Simulation summary

hydroxylated m-ZrO2(-111) with 4.5 bridging OH/nm², reaction Mo(MeCp)(CO)2(NO) → Mo(MeCp)(CO)(NO)* + CO (Mo(MeCp)(CO)2(NO) = dicarbonyl(methylcyclopentadienyl)(nitrosyl)molybdenum), 1.33 nm² surface unit cell, gas-phase pressure of 10 Pa by transition-state theory on HSE06-D3(BJ)//r²SCAN+rVV10 (remark: r2SCAN+rVV10 missed its lab check on sticking probabilities; a lower path may exist) -> common logarithm of the net per-site reaction rate in s⁻¹ at 150 °C, competition from other reactions ignored -0.1, common logarithm of the net per-site reaction rate in s⁻¹ at 250 °C, competition from other reactions ignored -0.4, common logarithm of the net per-site reaction rate in s⁻¹ at 350 °C, competition from other reactions ignored -0.7, common logarithm of the net per-site reaction rate in s⁻¹ at 450 °C, competition from other reactions ignored -0.8